crystal & theory & ΔE vs. quartz [kJ/mol per T] \\
\hline
ATO-framework SiO$_2$ at T = 295 K and P = 8 bar & PBE-D3(BJ) & 8.5 \\
CAN-GeO$_2$ (320 K, 6 bar) & PBE-D3(BJ) & 13.0 \\